| compound | case | method | remark | result |
|---|---|---|---|---|
| zinc-blende GaAs | pair made of a substitutional O impurity at the As site and a vacant Ga site, charge 0, spin 1, about Cs symmetry, nucleus: As with 4 Ga at 2.45 to 2.49 Å, 6.77 Å from the atom with the most spin, mean of 2 alike | PBEsol on HSE06 geometries | - | eQV_zz/h at the ⁷⁵As nucleus 12.5 MHz; integrated spin magnetization in the atom's Voronoi volume 0.022 electrons |
| alpha-quartz SiO₂ | pair made of a substitutional As impurity at the Si site and F in an interstitial position, charge -1, spin 1/2, about C1 symmetry, nucleus: As with 4 O at 1.77 to 1.86 Å and 1 F at 1.84 Å, part of the defect and with the most spin | DFT-HSE06 | this charge is never the stable one | eQV_zz/h at the ⁷⁵As nucleus -74.4 MHz; nuclear quadrupole coupling asymmetry η 0.70; integrated spin magnetization in the atom's Voronoi volume 0.429 electrons; s contribution to the site's PAW-sphere spin magnetisation 0.196 electrons; atomic p spin population ρ_p (PAW sphere) 0.094 electrons; d contribution to the site's PAW-sphere spin magnetisation 0.019 electrons |